Calculated properties

AlIn₂Ga₃N₆ [C2/m] by DFT (LDA) (remark: doubtful: it includes the strain energy of another functional's geometry) => energy relative to the composition-weighted average of InGaN₂ and AlGaN₂ in their R3̄m forms 48.57 meV atom⁻¹